crystal; space group; case; method; result
α-aluminum oxide; R-3c; missing O atom neighboring Y on the Al site, defect charge -1, electron spin 1/2, point symmetry ~C1; DD-PBE0 on HSE06 geometries; "total spin-up minus spin-down population of the Al atoms 0.38 electrons; total spin-up minus spin-down population of the O atoms 0.25 electrons; total spin-up minus spin-down population of the Y atoms 0.36 electrons"
aluminum nitride (AlN); -; O on the N site neighboring C on the N site, defect charge +1, electron spin 1/2, point symmetry ~C1; HSE06; "total spin-up minus spin-down population of the Al atoms 0.14 electrons; total spin-up minus spin-down population of the C atoms 0.61 electrons; total spin-up minus spin-down population of the N atoms 0.25 electrons; total spin-up minus spin-down population of the O atoms 0.00 electrons"